Computed values

| crystal | space group | case | method | result | measured |
|---|---|---|---|---|---|
| hedyphane (Ca2Pb3As3O12Cl) | - | - | r2SCAN shifted to the HSE06 gap | refractive index at 589 nm (across c) 2.00; refractive index at 589 nm (along c) 2.02 | refractive index 2.03 (hedyphane, single crystal, at 589 nm, in the basal plane, natural Sr-bearing sample), refractive index 2.01 (hedyphane, single crystal, at 589 nm, along c, natural Sr-bearing sample) |
| garnet-type In2Ca3Si3O12 | - | - | r²SCAN | quadrupole coupling size (O) 4.25 MHz; highest NQR line (O) 1.22 MHz | - |
| orthorhombic MgNaRbP2O7 | Pna21 | - | r²SCAN | electron mass (along c) 0.52 m_e; electron mass (along b) 0.55 m_e; electron mass (along a) 0.56 m_e | - |
| orthorhombic PdPbO2 | Imma | - | r²SCAN | elastic constant (C44) 33.3 GPa; elastic constant (C55) 47.9 GPa; elastic constant (C66) 3.3 GPa | - |
| trigonal PbRbSbBr6 | P312 | Mössbauer hyperfine parameters of 121Sb | r2SCAN+rVV10 | isomer shift against InSb (Sb) -9.89 mm/s; quadrupole coupling (Sb) 0.03 mm/s; field gradient Vzz (Sb) -0.069 ×10²¹ V/m²; field gradient's asymmetry (Sb) 0.00 | - |
| Sr2CaIrO6 | I4/m | - | r²SCAN | magnetic moment 0.00 μB per atom | - |
| cubic AlIrVTi | F-43m | - | r²SCAN | cohesive energy with spin-orbit coupling 5.68 eV/atom | - |
| tetragonal NiCoLa2C | P4/mmm | - | r²SCAN | reflectance (450 nm) 47 %; reflectance (550 nm) 54 %; reflectance (633 nm) 57 %; reflectance (650 nm) 57 % | - |
| tetragonal MoGdRa2O6 | I4/mmm | - | r2SCAN+U shifted to the HSE06 gap | refractive index at long wavelengths 2.22; electronic permittivity 4.93; refractive index at 589 nm 2.32; birefringence at long wavelengths 0.054; birefringence at 589 nm 0.049; onset of direct absorption at 1 per μm 2.98 eV | - |
| Rb2CeSb2O6 | C2/m | - | r2SCAN+rVV10 | mean Bader basin volume (Rb) 24.7 Å³; mean Bader basin volume (Ce) 15.8 Å³; mean Bader basin volume (Sb) 28.7 Å³; mean Bader basin volume (O) 17.2 Å³ | - |
| orthorhombic Al3Cu2NiZrY2 | Amm2 | - | r²SCAN | reflectance (450 nm) 51 %; reflectance (550 nm) 52 %; reflectance (633 nm) 53 %; reflectance (650 nm) 53 % | - |
| monoclinic WLiCsO4 | Cc | - | r²SCAN | mean Bader charge (Cs) 0.90 e; mean Bader charge (Li) 0.90 e; mean Bader charge (W) 2.92 e; mean Bader charge (O) -1.18 e | - |
| monoclinic Zn4Ag3Cu2 | C2/m | - | r²SCAN | electrons per atom (filled shells, Cu 3d) 9.8; band centre from the Fermi level (filled shells, Cu 3d) -3.06 eV; electrons per atom (filled shells, Ag 4d) 9.9; band centre from the Fermi level (filled shells, Ag 4d) -5.31 eV; electrons per atom (filled shells, Zn 3d) 10; band centre from the Fermi level (filled shells, Zn 3d) -7.77 eV | - |
| cubic Mn22SiC6 | Fm-3m | - | r²SCAN | mean Bader basin volume (Mn) 10.6 Å³; mean Bader basin volume (Si) 14.0 Å³; mean Bader basin volume (C) 9.6 Å³ | - |
| orthorhombic BiPtBaAs | Cmcm | - | r2SCAN+rVV10 | electrons per atom (filled shells, Bi 6p) 3.5; band centre from the Fermi level (filled shells, Bi 6p) -3.46 eV; electrons per atom (filled shells, As 4s) 1.8; band centre from the Fermi level (filled shells, As 4s) -10.81 eV; electrons per atom (filled shells, As 4p) 3.9; band centre from the Fermi level (filled shells, As 4p) -2.95 eV | - |
| tetragonal Al4AgPd3Sr2 | P-4m2 | - | r²SCAN | formation energy -0.63 eV per atom | - |
| orthorhombic V2TiB | Cmcm | - | r²SCAN | interband ε2 (3 eV) 19; interband ε2 (5 eV) 9.8 | - |
| MnCo2NiGa4 | R-3m | - | r²SCAN | plasma frequency 5.69 eV; rms Fermi velocity 7.43 ×10⁵ m/s; resistivity times mean free path 12.5 ×10⁻¹⁶ Ω m²; lowest plasma frequency 5.35 eV; highest plasma frequency 5.86 eV; resistivity times mean free path along best axis 11.6 ×10⁻¹⁶ Ω m² | - |
| AgAuH2F8 | C2/m | - | r2SCAN+rVV10 | field gradient Vzz (Ag) 6.17 ×10²¹ V/m²; field gradient's asymmetry (Ag) 0.78; field gradient Vzz (H) 3.78 ×10²¹ V/m²; field gradient's asymmetry (H) 0.01; quadrupole coupling size (H) 0.261 MHz; highest NQR line (H) 0.197 MHz | - |
| tetragonal GaNi4Sc5 | P4/mmm | - | r²SCAN | formation energy -0.51 eV per atom | - |
| monoclinic Na2Mn(SO4)2·4H2O | P21/c | - | r2SCAN+U | site moments (Mn) 4.29 μB | - |
| cubic SnFe6La12 | Im-3 | - | r²SCAN | electrons per atom (filled shells, Sn 5s) 1.4; band centre from the Fermi level (filled shells, Sn 5s) -7.15 eV; electrons per atom (filled shells, Sn 5p) 3.0; band centre from the Fermi level (filled shells, Sn 5p) -1.79 eV | - |
| alpha-Tb2S3 | - | - | r²SCAN | electron mass (along b) 0.37 m_e; electron mass (along c) 0.48 m_e; electron mass (along a) 0.57 m_e | - |
| rhombohedral Hf3CeN4 | R-3m | - | r²SCAN | states at the Fermi level 0.39 per eV per atom | - |